Calculated properties

monoclinic PtPd2Ag6(100) surface (space group C2/m), 12.7 Å thick layer | r2SCAN | density of states within about 0.2 eV of the Fermi level: 0.295 states/eV per atom
Zr3MoAl2N2 (space group P3m1), (11-20) surface, 7.9 Å film | PET-OMat-S (machine-learned potential) | surface energy: 1.68 J/m²